crystal & space group & theory & result \\
\hline
C$_8$H$_{10}$FeO$_4$ & P$\bar{1}$ & r²SCAN+SOC & orbital moments (spins along [−0.35 1 −0.64], Fe) 0.039 μB; orbital moments (spins along [1 −0.01 −0.07], Fe) 0.036 μB \\
LaScNi$_{10}$ & Pmmm & r²SCAN+SOC & orbital moments (spins along a, La) -0.007 μB; orbital moments (spins along b, La) -0.007 μB \\
CoNi$_2$ & P2$_1$/m & r²SCAN+SOC & orbital moments (spins along [1 0 0.06], Co) 0.085 μB; orbital moments (spins along [−0.11 0 1], Co) 0.085 μB \\
MnNb4S8 & P63/mmc & r²SCAN+SOC & orbital moments (spins along c, Mn) 0.006 μB; orbital moments (spins along a, Mn) 0.011 μB \\
Zn$_3$MnSe$_4$ & P$\bar{4}$3m & r²SCAN+SOC & orbital moments (spins along c, Mn) 0.020 μB; orbital moments (spins along c, Se) 0.003 μB; orbital moments (spins along a, Mn) 0.019 μB; orbital moments (spins along a, Se) 0.003 μB \\
Ru2MnAl & P4/mmm & r²SCAN+SOC & orbital moments (spins along c, Ru) 0.025 μB; orbital moments (spins along c, Mn) 0.030 μB; orbital moments (spins along a, Ru) 0.018 μB; orbital moments (spins along a, Mn) 0.023 μB \\
FeIr3 & Imm2 & r²SCAN+SOC & orbital moments (spins along b, Fe) 0.106 μB; orbital moments (spins along c, Fe) 0.091 μB \\
Zr$_4$CoGe & P4/mcc & r²SCAN+SOC & orbital moments (spins along c, Co) 0.033 μB \\